At the r²SCAN+rVV10 level, the (105) La5Bi4Se surface in Immm, No. 71 shows a work function of 3.38 eV.